First-principles data

We ran MACE-MPA-0 (machine-learned potential) on Hf2O7PbZr (P2_1/m) and found that its energy of formation is -3.21 eV per atom.